When a neutral S vacancy (next to 2 Mo and 1 Ta) in ZrTa2MoS8 (Pmm2) (24-atom cell) is calculated with r2SCAN+rVV10 (remark: doubtful), the density of states within about 0.4 eV of the Fermi level is 0.314 states/eV per atom and the net spin moment of the cell is 2.191 μB.

We ran HSE06 on Si_Ge in HfCoGe (P4/nmm) (on 1 of 8 sublattice sites) and found that its density of states within about 0.4 eV of the Fermi level is 0.442 states/eV per atom.

When a neutral Ir vacancy in Y2IrGa (P4/mmm) (32-atom cell) is calculated with r²SCAN, the density of states within about 0.4 eV of the Fermi level is 0.485 states/eV per atom.

When scandium monoselenide (ScSe) (P63/mmc) is calculated with PBEsol, the density of states within about 0.4 eV of the Fermi level is 0.674 states/eV per atom.

When K2NbRuO6 (Fm-3m) is calculated with rev-vdW-DF2, the density of states within about 0.4 eV of the Fermi level is 0.497 states/eV per atom.

We ran SOGGA on Br_O in ferric oxide (Fe2O3) (R-3c) (on 1 of 24 sublattice sites) and found that its density of states within about 0.4 eV of the Fermi level is 0.940 states/eV per atom, its spin polarisation near the Fermi level is -38.47 % and its largest spin moment on one atom is 3.577 μB.

When RuCuAl4 (P4/nbm) is calculated with PBEsol, the density of states within about 0.4 eV of the Fermi level is 0.428 states/eV per atom.

We ran PBEsol on Ni substituting for Pt in MnFe5PtPd (Amm2) (1 in 4) and found that its density of states within about 0.4 eV of the Fermi level is 0.966 states/eV per atom, its spin polarisation near the Fermi level is -28.13 %, its net spin moment of the cell is 70.3 μB and its largest spin moment on one atom is 3.235 μB.

We ran r²SCAN on MgHfAl2 (P4/mmm) and found that its density of states within about 0.4 eV of the Fermi level is 0.311 states/eV per atom.

When Pd6SiSb2 (P31m) is calculated with HISS, the density of states within about 0.4 eV of the Fermi level is 0.256 states/eV per atom.

When Bi_Nb in C15 NbCo2 (on 1 of 8 sublattice sites) is calculated with PBEsol, the density of states within about 0.4 eV of the Fermi level is 1.448 states/eV per atom.

We ran r2SCAN+SOC on a neutral Al vacancy (4-fold site) in LaIr2CoAl4 (R-3m) (32-atom cell) and found that its density of states within about 0.4 eV of the Fermi level is 0.483 states/eV per atom.